CsPbI2Br perovskite (space group P4/mmm) by r2SCAN+rVV10 -> calculated density 4.83 g/cc, formation energy with respect to competing phases 54 meV per atom, cohesive energy (E_coh) 2.89 eV atom⁻¹
BaPbSi2O6 (space group Cmcm) by HSE06 -> calculated direct band gap 5.61 eV
Li3Tl3Br10 (space group P-1) by r2SCAN+rVV10 -> calculated density 5.34 g/cc, formation energy with respect to competing phases 21 meV per atom, cohesive energy (E_coh) 2.71 eV atom⁻¹
VMnSi4 (space group Cmmm) by r2SCAN -> calculated density 5.11 g/cc, formation energy with respect to competing phases 28 meV per atom, cohesive energy (E_coh) 4.74 eV atom⁻¹, D(EF) 0.13 per eV per atom
Rb2Ni2F9 (space group Cm) by r2SCAN+U -> calculated density 3.87 g/cc, formation energy with respect to competing phases 124 meV per atom
LiYFeH6 (space group F-43m) by PBE -> calculated density 3.58 g/cc, formation energy with respect to competing phases -114 meV per atom, cohesive energy (E_coh) 3.20 eV atom⁻¹
LaCrSe3 (space group Pnma) by r2SCAN -> spin polarisation of the current along its most favourable direction 0.0 %, max. AM spin splitting 0.00 eV, average altermagnetic spin splitting 0.000 eV, E(lowest non-altermagnetic order) − E(lowest altermagnetic order) -1.6 meV per magnetic atom
CsNaTe (space group P4/nmm) by HSE06 -> calculated direct band gap 2.99 eV